| Crystal | Space group | Theory | Remark | Directionally averaged hole effective mass (harmonic mean) [m_0] |
|---|---|---|---|---|
| B₂AlN₃ | I-4m2, tetragonal | PBEsol | doubtful | 0.781 |
| fluorite cadmium fluoride | - | WC | - | 2.755 |